Computed values

r2SCAN gives RhPdZn6 in P4/mmm (remark: metallic, and in good metals electrons carry most of the heat) a Pugh ratio (K/G) of 3.30, a longitudinal speed of sound of 4.64 km s⁻¹, a v<sub>t</sub> of 2.16 km s⁻¹, a v<sub>m</sub> of 2.43 km s⁻¹, a θ<sub>D</sub> of 302 K and a minimum lattice thermal conductivity of 0.87 W/mK.
r2SCAN predicts that PrRhIn in P-62m has a per-atom electron population of the occupied Pr(5d) states of 2.2, an occupied Pr 5d band center relative to the Fermi level of -2.20 eV, a per-atom electron population of the occupied Rh(4d) states of 8.4, an occupied Rh 4d band center relative to the Fermi level of -2.08 eV, a per-atom electron population of the occupied In(5s) states of 1.1 and an occupied In 5s band center relative to the Fermi level of -5.77 eV.
r2SCAN predicts that Fe<sub>12</sub>P<sub>5</sub> in R32, #155 has a distance between the nearest iron and phosphorus atoms of 2.22 Å and a NN Fe–Fe separation of 2.42 Å.
r2SCAN gives Nb<sub>2</sub>Co<sub>3</sub>Ni<sub>3</sub> in Pmmm, #47 an elastic constant C<sub>11</sub> of 355 GPa, an elastic constant C<sub>12</sub> of 169 GPa, an elastic constant C<sub>13</sub> of 175 GPa, an elastic constant C<sub>22</sub> of 337 GPa, an elastic constant C<sub>23</sub> of 170 GPa and an elastic constant C<sub>33</sub> of 325 GPa.